| Formula | Space group | Case | Functional | Remark | Result |
|---|---|---|---|---|---|
| Ge2Sb4STe7 | Pm | sheet, 1 layer | r2SCAN | doubtful: it includes the strain energy of another functional's geometry | enthalpy of formation -0.07 eV atom⁻¹ |
| Ta₅Ru intermetallic | Cmmm | - | r2SCAN | - | enthalpy of formation -0.19 eV atom⁻¹ |
| Pb3SeTe2 | Pmmn | (010) surface, 6.4 Å film | HSE12 | - | valence band maximum below the vacuum level 4.84 eV |
| TiFe₂In intermetallic | P4/mmm | (110) surface, slab thickness = 8.5 Å | PBEsol | doubtful | work function Φ 4.49 eV |
| MoAu₅ intermetallic | Amm2 | - | PBEsol | - | V/N 16.7 Å³ per atom |
| NbCrSi | P-62m | (10-10) surface, 22.8 Å film | r2SCAN | - | net spin moment 0.21 μB per atom |
| MgHgGePbP₄ | I4̄ | - | MS1 | - | hole effective mass (harmonic mean over directions) 0.111 m_e; mixing enthalpy with respect to I4̄ Hg₂GePbP₄ and I4̄ Mg₂GePbP₄ -1.161 meV atom⁻¹ |
| Sr₂Pt₂InSn₃ intermetallic | Cm | (010) surface, slab thickness = 8.9 Å | PBEsol | - | electronic DOS in a window of about ±0.2 eV centered on the Fermi energy 0.459 states/eV per atom |
| Nb6ZrV2Cr3 | Cmmm | - | LDA | - | electronic DOS in a window of about ±0.4 eV centered on the Fermi energy 1.326 states/eV per atom |
| Hf3Cu | P4/mmm | (110) surface, 8.8 Å film | PET-OMat-S (machine-learned potential) | - | γ_surf 1.64 J m-2 |
| LaY3Pd12 | P4/mmm | - | r2SCAN | - | electronic DOS in a window of about ±0.4 eV centered on the Fermi energy 0.423 states/eV per atom |
| MnFe₂Co₂ intermetallic | P1̄ | - | MACE-MPA-0 (machine-learned potential) | doubtful | mixing enthalpy with respect to C2/m MnFe₄ and C2/m MnCo₄ -26.24 meV atom⁻¹ |
| TaMo4Se10 | P1 | sheet, 2 layers | r2SCAN+D3(BJ) | - | electronic DOS in a window of about ±0.2 eV centered on the Fermi energy 0.332 states/eV per atom |
| titanium vanadium germanide Ti₂VGe₂ | P4/mbm | (101) surface, slab thickness = 10.8 Å | rev-vdW-DF2 | - | computed electronic band gap 0.00 eV |
| francium copper oxide FrCuO | Cmcm | - | LDA | doubtful | mean high-frequency relative permittivity 4.130; zero-frequency electronic refractive index (directional average) 2.032 |
| MgTe (magnesium telluride) | Fm3̄m | - | r2SCAN | - | optical transition energy (median) 4.883 eV |